Calculated properties

Q: What does transition-state theory on HSE06-D3(BJ)//r2SCAN+rVV10 give for the reaction O-H* + SiH3Me → O-SiH2Me* + H2 (SiH3Me = methylsilane) on a-SiO2 slab with 4.1 surface OH per nm² (lateral cell area 1.45 nm², under 10 Pa of gas) (remark: not checked against measurements; one patch of a glass that a learned potential made; the slab has a lower form)?
A: The log10 k_des (k_des in s⁻¹) for the gaseous product at 250 °C is 12.1.